Computed values

Calculations on a sheet of BiSbTe3 with PBEsol yield a VBM depth below vacuum of 5.1 eV.

With WC, we obtain for a sheet of PbO (lead(II) oxide) (using the SnO cell parameters) a VBM depth below vacuum of 4.6 eV.

Calculations on a sheet of MoS2 (molybdenum disulfide) (uniaxial strain of +0.75% parallel to the shortest primitive vector) with PW91 yield a VBM depth below vacuum of 6.0 eV.

With LDA, we obtain for a sheet of Sb2SeTe2 (under an in-plane biaxial strain of +1.2%) (remark: doubtful) a VBM depth below vacuum of 5.2 eV.

With PBEsol, we obtain for a sheet of BiSb5Se9 (+0.8% uniaxial strain in its plane, at right angles to a shortest lattice vector) a VBM depth below vacuum of 5.5 eV.

Calculations on a sheet of SbAlSe2Te (on the lattice of SbScSe2Te) with PBE (remark: doubtful) yield a VBM depth below vacuum of 5.3 eV.

With LDA, we obtain for a sheet of Mo2SeS3 (under an in-plane biaxial strain of +1.6%) (remark: doubtful) a VBM depth below vacuum of 5.8 eV.

Calculations on a sheet of InGaS2 (using the InGaSe2 cell parameters) with HSE06@PBE (remark: doubtful) yield a VBM depth below vacuum of 6.6 eV.